First-principles data

BaTe4O9 in C2/c
functional: revPBE+D3
unit-cell edge length a: 19.635 Å
length of lattice vector b: 4.454 Å
unit-cell edge length c: 23.159 Å
angle between the a and c axes: 112.13 deg

CsCl-type GaNi
functional: rVV10
unit-cell edge length a: 2.934 Å
experiment: a = 2.896 Å